Calculated properties

We ran PBE on a (10-10)-oriented TaN surface (P6_3/mmc, #194) (7.6-Å-thick slab) and found that its DOS within ~0.2 eV of EF is 0.492 states/eV per atom.
When a (110)-oriented FeRu2Si surface (Fm-3m, #225) (8.3-Å-thick slab) is calculated with PBE, the DOS within ~0.2 eV of EF is 0.897 states/eV per atom, the degree of spin polarisation around EF is 15.91 % and the maximum local spin moment is 3.000 μB.
We ran PBE on a (100)-oriented RuWO4 surface (Cmmm, #65) (6.8-Å-thick slab) and found that its DOS within ~0.2 eV of EF is 0.628 states/eV per atom.
We ran r2SCAN on a (110)-oriented NiRu surface (P4/mmm, #123) (7.3-Å-thick slab) and found that its DOS within ~0.2 eV of EF is 1.594 states/eV per atom.
When a (10-10)-oriented NiAs-type CuSn surface (P6_3/mmc, #194) (3.6-Å-thick slab) is calculated with r2SCAN (remark: doubtful), the DOS within ~0.2 eV of EF is 0.483 states/eV per atom.
When a (001)-oriented tetragonal rutile VO2 surface (5.6-Å-thick slab) is calculated with PBEsol, the DOS within ~0.2 eV of EF is 0.510 states/eV per atom, the degree of spin polarisation around EF is 91.80 % and the maximum local spin moment is 1.098 μB.
We ran PBE on the (110) surface of TiNbSi4 (F222) (4.2 Å film) (remark: doubtful) and found that its DOS within ~0.2 eV of EF is 0.754 states/eV per atom.
We ran optB86b-vdW on a free-standing 2D crystal of SnTiS4 (C2/m, #12) (1L nanosheet) and found that its DOS within ~0.2 eV of EF is 0.129 states/eV per atom.
When a (001) film of MnAlGe (about 12 Å thick, with Mg for the outermost Al) is calculated with PBEsol, the DOS within ~0.2 eV of EF is 0.395 states/eV per atom, the degree of spin polarisation around EF is 14.51 % and the maximum local spin moment is 1.886 μB.
When NiMo3 (Pm-3m, #221) is calculated with PBEsol, the DOS within ~0.2 eV of EF is 0.812 states/eV per atom.
We ran PBEsol on a (110)-oriented full-Heusler GaMnCo2 surface (4.0-Å-thick slab) and found that its DOS within ~0.2 eV of EF is 1.266 states/eV per atom, its degree of spin polarisation around EF is -26.36 % and its maximum local spin moment is 3.062 μB.
We ran rVV10 on a free-standing 2D crystal of SnTiSe4 (P2/m, #10) (1L nanosheet) and found that its DOS within ~0.2 eV of EF is 0.256 states/eV per atom.
When a (110)-oriented FeCrB8 surface (P2/m, #10) (9.9-Å-thick slab) is calculated with PBE (remark: doubtful), the DOS within ~0.2 eV of EF is 0.278 states/eV per atom.
We ran LDA on a (100)-oriented Al4CuPt surface (I422, #97) (9.1-Å-thick slab) (remark: doubtful) and found that its DOS within ~0.2 eV of EF is 0.312 states/eV per atom.
When a (110)-oriented Nb surface (Im-3m, #229) (4.7-Å-thick slab) is calculated with PBEsol, the DOS within ~0.2 eV of EF is 1.419 states/eV per atom.
When a (11-20)-oriented IrRu surface (P-6m2, #187) (5.4-Å-thick slab) is calculated with PBEsol, the DOS within ~0.2 eV of EF is 1.625 states/eV per atom.
When a sheet of NbWSe4 (Cm) (2 layers) is calculated with LDA, the DOS within ~0.2 eV of EF is 0.530 states/eV per atom.
We ran PBE on a (100)-oriented MoSi2-type CuHf2 surface (I4/mmm, #139) (4.7-Å-thick slab) and found that its DOS within ~0.2 eV of EF is 1.466 states/eV per atom.
We ran PBEsol on a (11-20)-oriented SnTi2 surface (P6_3/mmc, #194) (9.4-Å-thick slab) and found that its DOS within ~0.2 eV of EF is 0.952 states/eV per atom.
When CuCoFe2 (Pmmm, #47) is calculated with LDA, the DOS within ~0.2 eV of EF is 1.016 states/eV per atom, the mean carrier speed at the Fermi energy is 2.659 10⁵ m/s, the degree of spin polarisation around EF is -40.49 % and the maximum local spin moment is 2.456 μB.
We ran PBE on the (010) surface of WNb (Cmmm) (18.2 Å film) and found that its DOS within ~0.2 eV of EF is 0.767 states/eV per atom.
When a free-standing 2D crystal of TaFeSe4 (Cm, #8) (2 layers thick) is calculated with optB88-vdW (remark: doubtful), the DOS within ~0.2 eV of EF is 0.290 states/eV per atom.
When a (001)-oriented β-NiAs2 surface (8.8-Å-thick slab) is calculated with PBE, the DOS within ~0.2 eV of EF is 0.491 states/eV per atom.
We ran PBE on a (110)-oriented surface of β-brass (ZnCu) (Pm-3m, #221) (6.3-Å-thick slab) and found that its DOS within ~0.2 eV of EF is 0.374 states/eV per atom.